DFT results

## trigonal In4Al2SbAs5 (space group #156)
PBEsol results
bulk modulus K: 57 GPa